Q: What does a mean-field microkinetic model on RPBE//rev-vdW-DF2 (worse than guessing on published processes) give for the EBCHDRu/O3 thermal ALD process for Ru on Ru(10-11) (doses: 10 Pa for 2 s then 100 Pa for 10 s, with 5 s purges, PhEt: ethylbenzene, chd: 1,3-cyclohexadiene) (remark: this model missed its lab check; the model has no sink for the precursor's carbon, so any that stays limits growth; saturation is unsure, as dense layers rebuild the surface; no growth of Ru, with solid RuO2 favoured; that may be false, as this functional puts deposition too far uphill)?
A: The net number of Ru atoms deposited per unit area per cycle at 100 °C is 0.00 atoms/nm² and the net number of Ru atoms deposited per unit area per cycle at 200 °C is 0.0051 atoms/nm².